crystal, space group, method, remark, enthalpy of mixing ΔH_mix from the R-3m end members Hf2PSe2 and Hf2PS2 [meV per atom]
Hf2PSeS, P1, PET-OMat-S (machine-learned potential), doubtful: it includes the strain energy of another functional's geometry, -0.061